First-principles data

| crystal | symmetry | case | functional | work function Φ [eV] |
|---|---|---|---|---|
| orthorhombic Cd2 Hg1 O3 | No. 44 | (110) surface, terminated by a half layer of Hg, with O beneath | r2SCAN | 6.03 |
| tetragonal Co1 Pd2 Pt1 | No. 99 | (100) surface, terminated by a half layer of PdPt, with CoPd beneath | r2SCAN | 4.75 |
| monoclinic La2 Pd2 Y3 | No. 12 | (20-1) surface, Y-terminated, with Pd beneath | r2SCAN | 2.98 |
| rhombohedral Ag1 Al2 Ga1 Sc4 | No. 166 | (11-20) surface, Ag1 Al2 Ga1 Sc4-terminated, with Ag1 Al2 Ga1 Sc4 beneath | r2SCAN | 3.97 |
| orthorhombic Cu1 Si1 Ti1 | No. 62 | (001) surface, Cu-terminated, with Si beneath | r2SCAN | 4.53 |
| La5Bi3 | P63/mcm | (0001) surface, ending in 2 La over La3Bi3 | r2SCAN+rVV10 | 2.63 |
| tetragonal Ge2 Mn1 Ru1 Y1 | No. 119 | (103) surface, terminated by a half layer of Mn, with Ge beneath | r2SCAN | 3.94 |
| TbSb | Fm-3m | (111) surface, ending in half a plane of Sb over Tb | r2SCAN+rVV10 | 5.09 |
| orthorhombic Al2 Ba1 In1 Mg1 | No. 44 | (001) surface, terminated by a half layer of Ba, with Al beneath | r2SCAN | 2.35 |
| Heusler Pd2HfAl | Fm-3m | (100) surface, ending in 2 Pd over HfAl | r2SCAN | 4.53 |
| ytterbium ruthenate pyrochlore | - | (110) surface, terminated by a half layer of O, with YbRu beneath | r2SCAN | 3.71 |
| Th3P4-type Nd₃S₄ | - | (110) surface, terminated by a half layer of Nd, with S beneath | r2SCAN | 2.63 |
| tetragonal Ag1 Cu7 | No. 123 | (100) surface, terminated by 4 Cu, with Cu₃Ag beneath | r2SCAN | 4.40 |
| monoclinic Ir5 Mn1 | No. 10 | (100) surface, Ir-terminated, with Ir, Ir, Ir and Ir beneath | r2SCAN | 5.23 |
| Yb4As3 | I-43d | (100) surface, ending in 2 Yb over 2 As | r2SCAN+rVV10 | 2.97 |
| PdO2 | P42/mnm | (310) surface, ending in O over half a plane of Pd, O and O | r2SCAN | 7.19 |
| cubic Al1 N8 Ti7 | No. 225 | (100) surface, AlTi₃N₄-terminated, with Ti₄N₄ beneath | r2SCAN | 2.77 |
| monoclinic B5 Y2 | No. 14 | (111) surface, terminated by 2 B, with 3 Y beneath | r2SCAN | 2.72 |
| tetragonal Mg1 O1 Sc1 Y2 | No. 123 | (100) surface, YScO-terminated, with YMg beneath | r2SCAN | 3.10 |
| tetragonal Ag3 Hf1 Sc4 | No. 123 | (001) surface, Sc-terminated, with Ag and Sc beneath | r2SCAN | 3.44 |
| orthorhombic B6 Cr1 Sc2 | No. 55 | (110) surface, ScB-terminated, with B beneath | r2SCAN | 4.08 |
| C15 HfZn2 | Fd-3m | (110) surface, ending in HfZn over Zn | r2SCAN | 3.98 |
| monoclinic Ca1 Ir2 O9 Sr3 | No. 14 | (100) surface, terminated by a half layer of Ca, with O and Sr beneath | r2SCAN | 2.06 |
| Heusler Rh₂CuSn | No. 225 | (100) surface, terminated by a half layer of Rh, with CuSn beneath | r2SCAN | 4.08 |